crystal & space group & system & functional & result \\
\hline
tetragonal Nb$_{2}$MoB$_{2}$ & P4/mbm, no. 127 & - & r2SCAN meta-GGA & net spin moment 0.00 μ_B/atom \\
BaGa2SnTe6 & P1 & - & HSE06 hybrid DFT & computed E$_{g}$^dir 1.56 eV \\
orthorhombic CsMgMn$_{3}$As$_{3}$ & Pma2, no. 28 & - & r2SCAN+rVV10 & volume per atom 24.0 Å^3/atom \\
trigonal AgPdTe$_{2}$ & P-3m1, no. 164 & - & r2SCAN+rVV10 & shear modulus 19 GPa; elastic modulus (E) 52 GPa \\
rhombohedral Cs$_{2}$AuI & R-3m, no. 166 & - & HSE06 hybrid DFT & ΔH$_{f}$ -0.97 eV atom⁻¹ \\
FeGaO3 & Pna21 & - & r2SCAN+U & ΔH$_{f}$ -1.86 eV atom⁻¹ \\
orthorhombic Pd$_{2}$Sb & Pnma, no. 62 & - & r2SCAN meta-GGA & ΔH$_{f}$ -0.42 eV atom⁻¹ \\
Cs2NaPd3Tl4 & R3m & - & r2SCAN meta-GGA & net spin moment 0.05 μ_B/atom \\
tetragonal ordered Mg$_{0.5}$Cd$_{0.5}$S & I-42d, no. 122 & - & HSE06 hybrid DFT & computed E$_{g}$^dir 3.27 eV \\
rhombohedral NiTcO$_{3}$ & R3c, no. 161 & transition: Néel & r2SCAN+U linear response & Néel temperature in the mean-field approximation (linear response) 509 K; linear-response Curie–Weiss temperature Θ$_{CW}$ -513 K; energy width of the spin-wave dispersion from a linear-response (LR) calculation 122 meV \\
monoclinic NaCrCl$_{3}$ & Cc, no. 9 & - & r2SCAN+rVV10 & computed E$_{gap}$ 0.22 eV \\
NaCl-type yttrium bismuthide & - & - & DFT (PBE) & net spin moment 0.00 μ_B/atom \\
MgFe2As2 & P2/c & - & r2SCAN, by a search for non-collinear orders & net magnetic moment (non-collinear calculation) 0.00 μB per formula unit \\
tetragonal KFeI$_{4}$ & P4/nbm, no. 125 & - & r2SCAN meta-GGA & crystallographic density D$_{x}$ 3.82 g/cm^3; energy above the convex hull of competing phases 31 meV atom⁻¹; atomization energy per atom 2.55 eV atom⁻¹ \\
EuRhSi3 & I4mm & - & r2SCAN meta-GGA & net spin moment 0.00 μ_B/atom \\
CoSb2O4 & P42/mbc & - & r2SCAN+U & maximum altermagnetic splitting ΔE$_{max}$ 0.22 eV; average AM spin splitting 0.033 eV; energy gain of the most stable altermagnetic configuration over the lowest non-altermagnetic one 2.2 meV per magnetic atom \\